compound & symmetry & system & functional & lowest photon energy hν with α ≥ 10 μm⁻¹ [eV] & optical reflectivity at a wavelength of 589 nm [%] & real part of the complex refractive index at 589 nm & optical extinction coefficient at a wavelength of 589 nm & real part of the complex refractive index at 193 nm & optical extinction coefficient at a wavelength of 193 nm & observed \\
\hline
γ-tellurium dioxide & - & - & DSH+SOC & 5.599 & 11.79 & 2.046 & 0.000 & 2.693 & 0.950 & TeO2 (phase not stated): refractive index 2.35 (visible) \\
B3N2P & Fmm2 & at 3 GPa & BEEF-vdW & 2.280 & 31.94 & 3.598 & 0.062 & 1.759 & 0.805 & - \\
trigonal InSiTe$_3$ & P$\bar{3}$1m, No. 162 & under +4.5% shear between [11$\bar{2}$0] and [1$\bar{1}$00] & rev-vdW-DF2 & 1.166 & 41.77 & 3.752 & 1.787 & 0.954 & 2.304 & - \\
Ag2GeSTe2 & Cmc21 & - & TASK & 1.192 & 26.88 & 2.918 & 0.783 & 1.892 & 1.724 & - \\